| Compound | Space group | Method | Result |
|---|---|---|---|
| IrCu2Al | I4/mmm | DFT-PBEsol | density of states within about 0.2 eV of the Fermi energy 0.517 states/eV per atom; average electron speed at the Fermi level 5.136 10⁵ m/s; shear modulus (VRH average) 52.99 GPa; E_VRH 145.9 GPa; C11 230.5 GPa; C12 202.2 GPa |
| tetragonal Ca2La2Ir | P4/mmm | mBEEF | density of states within about 0.2 eV of the Fermi energy 0.820 states/eV per atom |
| tetragonal Zr2Ga | I4/mcm | DFT-r2SCAN | density of states within about 0.2 eV of the Fermi energy 0.920 states/eV per atom |
| hexagonal Zr2Zn2GaGe | P-6m2 | DFT-PBEsol | density of states within about 0.2 eV of the Fermi energy 0.276 states/eV per atom; direction-averaged Drude plasma frequency 3.636 eV; ab-plane unscreened plasma frequency 2.035 eV; unscreened plasma frequency along c 5.601 eV; orientationally averaged ρλ figure of merit 22.57 10⁻¹⁶ Ω m²; ρ_0λ within the basal plane 59.90 10⁻¹⁶ Ω m² |